DFT results

Q: What does PET-OMat-S (machine-learned potential) give for ordered CuInTe<sub>1.5</sub>S<sub>0.5</sub> in C2, monoclinic?
A: The lowest optical-branch frequency at the BZ center (negative for an imaginary mode) is 50.87 cm⁻¹.

Task: estimate the PBEsol result for SrY2F8 in C2/m.
Answer: volume 13.0 Å3/atom

Q: What does r2SCAN give for K<sub>3</sub>Cu<sub>3</sub>P<sub>2</sub> in R-3m, rhombohedral (at 1 GPa)?
A: The lowest optical-branch frequency at the BZ center (negative for an imaginary mode) is 86.88 cm⁻¹.

Q: What does r2SCAN give for Ta2AlW6Ti3 in Imm2?
A: The volume is 16.3 Å3/atom.

Q: What does vdW-DF3-opt2 give for ordered Ba<sub>0.8</sub>Ca<sub>0.2</sub>O in I4/m, tetragonal?
A: The volume is 19.8 Å3/atom.

Task: estimate the PBEsol result for Sr<sub>2</sub>PtAl in Amm2, orthorhombic.
Answer: incompressibility 38 GPa

Q: What does r2SCAN give for Rb<sub>2</sub>AuCl in R-3m, rhombohedral (remark: without LO-TO splitting)?
A: The ω<sub>max</sub>(Γ) is 121 cm⁻¹.

Q: What does r2SCAN+SOC give for LiZrSe<sub>2</sub> in P-3m1, trigonal?
A: The mean density of states in a window of roughly ±0.2 eV centred on E<sub>F</sub> is 0.408 states/eV per atom and the ⟨v<sub>F</sub>⟩ is 5.133 10⁵ m/s.

Task: estimate the PBEsol+DMFT result for TiMnTe<sub>4</sub> in P-3m1, trigonal (+0.75% shear strain between [11-20] and [0001]).
Answer: calculated band gap 0.00 eV

Task: estimate the r2SCAN result for ordered TlCd<sub>0.5</sub>Zn<sub>0.5</sub>F<sub>3</sub> in P4/mmm, tetragonal (+2.4% biaxial strain in the (001) plane) (remark: without LO-TO splitting).
Answer: ω<sub>max</sub>(Γ) 497 cm⁻¹

Task: estimate the r2SCAN+D3(BJ) result for NaCd<sub>2</sub>GaSe<sub>4</sub> in I-42m, tetragonal.
Answer: formation energy from the elements -0.86 eV per atom

Task: estimate the PET-MAD-S 1.6 (machine-learned potential) result for Ag2CdGeSe2Te2 in C2 (-1% uniaxial strain along [010]) (remark: without LO-TO splitting).
Answer: ω<sub>max</sub>(Γ) 246 cm⁻¹

Q: What does SevenNet-l3i5 (machine-learned potential) give for BeNa<sub>2</sub>I<sub>3</sub>Br in Cm, monoclinic?
A: The volume is 37.6 Å3/atom.

Task: estimate the TM result for rock-salt hafnium carbide in Fm-3m, cubic.
Answer: formation energy from the elements -1.08 eV per atom
Experiment gives HfC (Fm-3m) a formation enthalpy of -209.6 kJ/mol.

Task: estimate the HSE06 result for YAuZn<sub>2</sub>Ge in I4mm, tetragonal.
Answer: mean density of states in a window of roughly ±0.2 eV centred on E<sub>F</sub> 0.215 states/eV per atom

Q: What does PBEsol give for KRhTe<sub>2</sub> in R-3m, rhombohedral (remark: doubtful)?
A: The harmonic average of the effective mass of holes over crystal directions is 0.549 m_0.

Task: estimate the PET-OMat-S (machine-learned potential) result for MgZn<sub>2</sub>SbS<sub>4</sub> in I-42m, tetragonal.
Answer: formation energy from the elements -0.56 eV per atom

Task: estimate the PBEsol result for hexagonal Pd<sub>2</sub>Ge in P-62m, hexagonal.
Answer: volume 14.7 Å3/atom

Q: What does r2SCAN give for Sr<sub>2</sub>In in I4/mmm, tetragonal?
A: The mean density of states in a window of roughly ±0.2 eV centred on E<sub>F</sub> is 0.727 states/eV per atom, the ⟨v<sub>F</sub>⟩ is 5.220 10⁵ m/s, the unscreened plasma energy averaged over polarisation directions is 4.030 eV, the basal-plane Drude plasma energy ħω_p is 3.983 eV, the unscreened plasma frequency along c is 4.122 eV and the mean ρ<sub>0</sub> × λ over crystal directions is 19.04 10⁻¹⁶ Ω m².

Q: What does LDA give for InAl3As2P2 in P3m1?
A: The volume is 22.3 Å3/atom.

Q: What does PBEsol give for ordered K<sub>0.5</sub>Na<sub>0.5</sub>SbO<sub>2</sub> in C2, monoclinic?
A: The one-third of the trace of the high-frequency dielectric tensor is 3.945 and the long-wavelength index of refraction (isotropic average) is 1.986.

Q: What does HSE06 give for Sc2SbP in P63/mmc?
A: The lowest optical-branch frequency at the BZ center (negative for an imaginary mode) is 79.95 cm⁻¹.

Q: What does r2SCAN+D3(BJ) give for W2AlC in P63/mmc (-2.25% biaxial strain in the (10-10) plane, other dimensions held)?
A: The calculated band gap is 0.00 eV.

Q: What does r2SCAN give for In<sub>3</sub>Te<sub>2</sub> in C2/m, monoclinic?
A: The lattice constant a is 7.596 angstrom, the b-axis lattice constant is 4.368 angstrom, the lattice parameter c is 9.673 angstrom, the calculated density is 6.431 g cm⁻³, the mean nearest-neighbor separation is 3.081 angstrom and the average bond length from In to its 6 closest atoms is 3.154 angstrom.

Q: What does MS2 give for PbGe<sub>8</sub>Si<sub>3</sub> in P3m1, trigonal?
A: The volume is 23.3 Å3/atom.

Task: estimate the PET-MAD-S 1.6 (machine-learned potential) result for Cu3Ir in I4/mmm.
Answer: volume 12.3 Å3/atom

Task: estimate the GFN1-xTB (tight binding) result for beryllium telluride (BeTe) in P4<sub>2</sub>/mnm, tetragonal (-1% uniaxial strain along [110]).
Answer: strain energy E<sub>s</sub> 0.780 meV per atom and uniaxial stress σ (positive in tension) -1.110 GPa

Q: What does RPA@r2SCAN give for MgCu<sub>2</sub>S<sub>2</sub> in P-3m1, trigonal?
A: The formation energy from the elements is -0.87 eV per atom.

Q: What does r2SCAN give for ordered Cs<sub>0.5</sub>Rb<sub>0.5</sub>AuTeSe<sub>2</sub> in C2, monoclinic (+0.5% uniaxial strain along [100])?
A: The lowest optical-branch frequency at the BZ center (negative for an imaginary mode) is 14.27 cm⁻¹, the one-third of the trace of the high-frequency dielectric tensor is 6.470 and the long-wavelength index of refraction (isotropic average) is 2.544.

Q: What does MACE-MPA-0 (machine-learned potential) give for LiTaSe3 in R3c (remark: without LO-TO splitting)?
A: The ω<sub>max</sub>(Γ) is 270 cm⁻¹.

Task: estimate the HSE06 result for ordered Cd<sub>0.2</sub>Zn<sub>0.8</sub>S<sub>0.6</sub>Te<sub>0.4</sub> in R3m, rhombohedral.
Answer: lowest optical-branch frequency at the BZ center (negative for an imaginary mode) 29.68 cm⁻¹

Q: What does PBEsol give for ordered Ge<sub>0.25</sub>Si<sub>0.75</sub> in Cm, monoclinic?
A: The volume is 20.6 Å3/atom.